| crystal | system | method | Nb–N separation for the bond that undergoes scission in the reaction [Å] | MBO of the Nb–N bond that breaks in the reaction | B–H separation for the bond that undergoes scission in the reaction [Å] | MBO of the B–H bond that breaks in the reaction | niobium–hydrogen distance for the bond that the reaction forms [Å] | Mayer bond index of the Nb-H bond that the reaction creates |
|---|---|---|---|---|---|---|---|---|
| an intermediate of the gas-phase ligand exchange Nb(N(CH3)2)5 + BH3 → NbH(N(CH3)2)4 + BH2N(CH3)2 | singlet, with both the old and the new bonds | ωB97X-D3(BJ) | 2.32 | 0.33 | 1.28 | 0.59 | 1.99 | 0.37 |